Calculated properties

Compound, Symmetry, System, Method, Result
Co1 Ir8 (100) surface, I4/mmm, film 16.1 angstroms in thickness, r2SCAN, calculated band gap 0.00 eV
Ag1 Ca1 S3 Y1 (100) surface, P21/m, film 14.6 angstroms in thickness, HISS, calculated smallest valence-to-conduction band gap at the same k-point 2.208 eV